Calculated properties

Formula & Space group & Theory & Remark & Result \\
\hline
C$_{12}$H$_{16}$Cd$_{5}$Cl$_{2}$N$_{28}$O$_{2}$ & No. 2 & r2SCAN+rVV10 & - & number of electrons in occupied 4d states per Cd atom 10; cadmium 4d band centre (filled states only, valence band top at zero) -6.80 eV; number of electrons in occupied 2p states per C atom 2.7; carbon 2p band centre (filled states only, valence band top at zero) -5.39 eV; number of electrons in occupied 2p states per O atom 4.5; oxygen 2p band centre (filled states only, valence band top at zero) -4.00 eV \\
Mg$_{4}$Rh$_{7}$Sb$_{6}$ & No. 229 & DFT-r2SCAN & - & atomic volume 18.1 Å3/atom \\
Ca13Ga14 & C2/m & DFT-r2SCAN & - & average Ca Bader charge 1.29 e; average Ga Bader charge -1.20 e \\
Ti3CO2 & Fddd & DFT-r2SCAN & - & ⟨V$_{Bader}$⟩(Ti) 8.4 Å³; ⟨V$_{Bader}$⟩(C) 12.0 Å³; ⟨V$_{Bader}$⟩(O) 11.2 Å³ \\
Pd$_{6}$Cu$_{5}$Al & No. 65 & DFT-r2SCAN & - & optical dielectric constant (real part, 633 nm) -10; imaginary dielectric function ε$_{2}$(633 nm) 19 \\
La$_{2}$PdPt$_{4}$Sb$_{3}$ & No. 115 & DFT-r2SCAN & - & atomic volume 22.1 Å3/atom \\
Sc$_{4}$NiAl$_{12}$ & No. 229 & DFT-r2SCAN & metallic, and in good metals electrons carry most of the heat & ratio of bulk to shear moduli (K/G) 1.32; longitudinal sound velocity 7.73 km s⁻¹; transverse wave speed c$_{T}$ 4.75 km s⁻¹; Debye-averaged speed of sound 5.24 km s⁻¹; Debye temperature T$_{D}$ 609 K; theoretical minimum κ$_{L}$ 1.5 W m⁻¹ K⁻¹ \\
Y$_{3}$Ni$_{8}$Pd & No. 160 & DFT-r2SCAN & - & plasma frequency ω$_{p}$ 2.42 eV; rms Fermi velocity ⟨v_F²⟩^(1/2) 1.91 ×10⁵ m/s; product of resistivity and mean free path 18.6 ×10⁻¹⁶ Ω m²; ħω_p,min 2.29 eV; highest plasma frequency ω$_{p}$ in any direction 2.48 eV; resistivity–mean free path product along the best axis 18.0 ×10⁻¹⁶ Ω m² \\
Y$_{2}$RhAu & No. 123 & DFT-r2SCAN & - & C$_{11}$ 150 GPa; C$_{12}$ 83.3 GPa; C$_{13}$ 79.2 GPa; C$_{33}$ 149 GPa; C$_{44}$ 29.7 GPa; C$_{66}$ 34.0 GPa \\
KTaP$_{2}$O$_{6}$(P$_{2}$O$_{7}$) & No. 19 & r2SCAN shifted to the HSE06 gap & - & n$_{a}$(589 nm) 1.65; real part of the refractive index for E ∥ b at 589 nm 1.67; refractive index n in the crystallographic c direction at λ = 589 nm 1.67 \\
C$_{4}$H$_{16}$Cl$_{2}$CuN$_{4}$O$_{8}$ & No. 2 & r2SCAN+U+rVV10 & - & local magnetic moment on Cu 0.65 μB \\
C$_{8}$H$_{8}$O$_{3}$ & No. 2 & r2SCAN+rVV10 & - & energy spacing of the two uppermost valence bands 0.02 eV \\